Calculated properties

| formula | symmetry | functional | N_3d(EF) of Ca in states/(eV·Ca atom) | N_4d(EF) of Rh in states/(eV·Rh atom) | N_5d(EF) of Ir in states/(eV·Ir atom) | N_5s(EF) of Sn in states/(eV·Sn atom) | N_5p(EF) of Sn in states/(eV·Sn atom) |
|---|---|---|---|---|---|---|---|
| Sn₄Ir₃RhCa₂ | P4̄m2 | r²SCAN | 0.32 | 0.35 | 0.48 | 0.045 | 0.37 |